Al2Te2Se (space group No. 44) by r2SCAN and r2SCAN+rVV10 → electronic permittivity 6.44, ionic permittivity 2.46, refractive index 2.54, birefringence 0.076, reflectance below the gap 0.189, electronic polarisability 22.9 Å³ per formula unit
SnGe3O8 (space group Immm), O 1s core level by DFT-HSE06 → binding energy from the valence band top 527.50 eV
Ni2LaSi (space group No. 166) by DFT-r2SCAN → electron phonon coupling lambda 0.36, three lowest branches share of lambda 39 %, superconducting temperature 0.00 K, superconducting temperature anisotropic 0.12 K, Sommerfeld coefficient with phonon enhancement 6.8 mJ/(K² mol of formula units), states of both spins at Fermi level 0.53 per eV per atom
CrZnN2 (space group No. 33) by DFT-r2SCAN → mean phonon frequency (Zn) 170 cm-1, mean phonon frequency (Cr) 298 cm-1, mean phonon frequency (N) 512 cm-1
alpha-FeP4 by DFT-r2SCAN → static dielectric constant 20
BiInPd2Zr2 (space group No. 122) by DFT-r2SCAN → static dielectric constant 25
RhGaF6 (space group No. 148), T = 300 K by DFT-r2SCAN → lattice thermal conductivity 17 W/(m K), isotopically pure lattice thermal conductivity 17 W/(m K), lattice thermal conductivity in 100 nm grains 11 W/(m K), lattice thermal diffusivity 6.1 mm²/s, isochoric heat capacity 2.86 MJ/(m³ K), heat capacity weighted anharmonic linewidth percent of frequency 1.7
HfCu2Ba2S5 (space group No. 12) by DFT-r2SCAN → electronic permittivity 7.22, ionic permittivity 18.5, refractive index 2.69, birefringence 0.313, reflectance below the gap 0.209, electronic polarisability 35.8 Å³ per formula unit
CuZrSiAs (space group No. 129), electrons in the conduction band by HSE06+SOC → Seebeck coefficient at 900 K (doping 1e+18 per cm³) -17 μV/K, Seebeck coefficient at 900 K (doping 1e+19 per cm³) -17 μV/K, Seebeck coefficient at 900 K (doping 1e+20 per cm³) -17 μV/K, Seebeck coefficient at 900 K (doping 1e+21 per cm³) -13 μV/K
κ-Ga2O3 (space group Pna21) by DFT-r2SCAN → isochoric specific heat at 298 K 0.490 J/(g K)
Ga2EuSi2O8 (space group No. 147), T = 300 K by DFT-r2SCAN → frequency below which heat is carried (50%) 52 cm-1, frequency below which heat is carried (90%) 173 cm-1
spinel In5CuS8, T = 300 K by DFT-r2SCAN → frequency below which heat is carried (50%) 36 cm-1, frequency below which heat is carried (90%) 95 cm-1